Within N12-SX, the scandium iron aluminum germanide Sc₂FeAl₄Ge₂ [No. 139] is found to have an electronic DOS in a window of about ±0.2 eV centered on the Fermi energy of 0.297 states/eV per atom. Within MS1, an ultrathin sheet of iridium platinum sulfide IrPt₂S₆ [No. 12] (2L) is found to have an electronic DOS in a window of about ±0.2 eV centered on the Fermi energy of 0.418 states/eV per atom. Within BEEF-vdW, an intermetallic Ir₃Cu₂(101̄1) slab [No. 166] (9.2 Å thick) is found to have an electronic DOS in a window of about ±0.2 eV centered on the Fermi energy of 1.176 states/eV per atom. The (112̄0) surface plane of iridium antimonide IrSb [No. 194] (12.0 Å thick) was studied in optPBE-vdW, where its electronic DOS in a window of about ±0.2 eV centered on the Fermi energy equals 0.432 states/eV per atom. Within PBEsol, the (0 0 1) surface plane of magnesium titanium nitride MgTi₄N₅ [No. 71] (14.9 Å thick) is found to have an electronic DOS in a window of about ±0.2 eV centered on the Fermi energy of 0.398 states/eV per atom. Within PBEsol, an intermetallic Co₅Pt₆Ni(0 0 1) slab [No. 71] (16.9 Å thick) is found to have an electronic DOS in a window of about ±0.2 eV centered on the Fermi energy of 1.263 states/eV per atom, a spin polarization near E_F of -62.35 % and a largest on-site spin moment of 2.068 μ_B. an intermetallic MnCo₅Ga₄(1 1 0) slab [No. 123] (4.0 Å thick) was studied in r2SCAN, where its electronic DOS in a window of about ±0.2 eV centered on the Fermi energy equals 0.513 states/eV per atom, its spin polarization near E_F equals -22.23 % and its largest on-site spin moment equals 3.951 μ_B. Within r2SCAN+rVV10, an intermetallic Zr₄RuRh(1 1 0) slab [No. 123] (6.9 Å thick) (remark: doubtful) is found to have an electronic DOS in a window of about ±0.2 eV centered on the Fermi energy of 0.995 states/eV per atom. Within BLYP, the (112̄0) surface plane of palladium sulfide PdS [No. 194] (9.0 Å thick) is found to have an electronic DOS in a window of about ±0.2 eV centered on the Fermi energy of 0.564 states/eV per atom. Within PBEsol, the (101̄0) surface plane of magnesium germanide Mg₂Ge [No. 189] (6.2 Å thick) (remark: doubtful) is found to have an electronic DOS in a window of about ±0.2 eV centered on the Fermi energy of 0.617 states/eV per atom. MgSc3Fe2 [P4/mmm] was studied in PBEsol, where its electronic DOS in a window of about ±0.2 eV centered on the Fermi energy equals 1.008 states/eV per atom, its polycrystalline shear modulus in the Voigt-Reuss-Hill approximation equals 35.82 GPa, its Hill-averaged Young's modulus equals 93.40 GPa, its elastic constant C11 equals 171.0 GPa, its elastic constant C12 equals 49.42 GPa and its elastic constant C13 equals 50.21 GPa. the titanium zinc oxide Ti₂ZnO [No. 63] was studied in v2-sregTM, where its electronic DOS in a window of about ±0.2 eV centered on the Fermi energy equals 0.706 states/eV per atom. an intermetallic HfZr₃Pd₂(1 1 0) slab [No. 99] (4.7 Å thick) was studied in PBEsol, where its electronic DOS in a window of about ±0.2 eV centered on the Fermi energy equals 1.194 states/eV per atom. Within vdW-DF2, an intermetallic Nb₅Ru₆Pd(0 0 1) slab [No. 71] (19.1 Å thick) is found to have an electronic DOS in a window of about ±0.2 eV centered on the Fermi energy of 0.748 states/eV per atom. Within vdW-DF-cx, a La₂SbO₂(1 0 1) slab [No. 139] (3.8 Å thick) (remark: doubtful: the cells may differ in a second way, such as a distortion that only some of them made, so their differences needn't come from the stated change) is found to have an electronic DOS in a window of about ±0.2 eV centered on the Fermi energy of 0.477 states/eV per atom. an intermetallic Ca₈Rh(1 1 1) slab [No. 225] (12.7 Å thick) was studied in MGGAC (remark: doubtful), where its electronic DOS in a window of about ±0.2 eV centered on the Fermi energy equals 0.826 states/eV per atom. Within r2SCAN, a La₃Sb₂S(101̄0) slab [No. 164] (7.7 Å thick) is found to have an electronic DOS in a window of about ±0.2 eV centered on the Fermi energy of 0.620 states/eV per atom. Within HSE06, an intermetallic Ag₄Sn(1 0 1) slab [No. 87] (10.6 Å thick) is found to have an electronic DOS in a window of about ±0.2 eV centered on the Fermi energy of 0.236 states/eV per atom. Within EV93, an intermetallic MgHfZrZn(1 1 0) slab [No. 99] (10.9 Å thick) is found to have an electronic DOS in a window of about ±0.2 eV centered on the Fermi energy of 0.927 states/eV per atom. The (110) surface of Sc2Zr2Ag [I4/mmm] (9.0 Å film) was studied in r2SCAN, where its electronic DOS in a window of about ±0.2 eV centered on the Fermi energy equals 1.343 states/eV per atom. Within PBEsol, Co3CuAl4 [P2/m] is found to have an electronic DOS in a window of about ±0.2 eV centered on the Fermi energy of 0.557 states/eV per atom, a polycrystalline shear modulus in the Voigt-Reuss-Hill approximation of 86.20 GPa, a Hill-averaged Young's modulus of 220.8 GPa, a VRH Poisson's ratio of 0.281, a polycrystalline longitudinal sound velocity of 6.813 km/s and an isotropic aggregate V_S of 3.760 km/s. Ba2SrAg [R3m] was studied in LDA, where its electronic DOS in a window of about ±0.2 eV centered on the Fermi energy equals 1.209 states/eV per atom and its mean Fermi velocity ⟨v_F⟩ equals 2.348 10⁵ m/s. The (100) surface of Sc5SiSe4 [I4/m] (4.3 Å film) was studied in r2SCAN, where its electronic DOS in a window of about ±0.2 eV centered on the Fermi energy equals 0.527 states/eV per atom. Within r2SCAN+rVV10, the (0 1 0) surface plane of nickel aluminum phosphide Ni₂AlP [No. 14] (13.6 Å thick) is found to have an electronic DOS in a window of about ±0.2 eV centered on the Fermi energy of 0.389 states/eV per atom.